First-principles data

PdPtRuTa [Pmmm, #47] | DFT (r2SCAN) | ε′(633 nm): 12 | imaginary part of the dielectric constant at a wavelength of 633 nm: 42
AuBa$_2$Ni$_2$ [Immm, #71] | DFT (r2SCAN) | ε′(633 nm): 1.3 | imaginary part of the dielectric constant at a wavelength of 633 nm: 16
Nb$_2$TaZn [P4mm, #99] | DFT (r2SCAN) | ε′(633 nm): -4.7 | imaginary part of the dielectric constant at a wavelength of 633 nm: 28
ScCu2Sn2 [I4/mmm] | DFT (r2SCAN) | ε′(633 nm): -3.2 | imaginary part of the dielectric constant at a wavelength of 633 nm: 20